1. La₃Co gate electrode on a-HfO₂: r²SCAN (remark: a learned potential made the glass; this method failed a lab check: effective work function on HfO₂) effective work function 3.22 eV
2. Ir3Ag on amorphous HfO2: r²SCAN (remark: a learned potential made the glass; this method failed a lab check: effective work function on HfO₂) effective work function 4.38 eV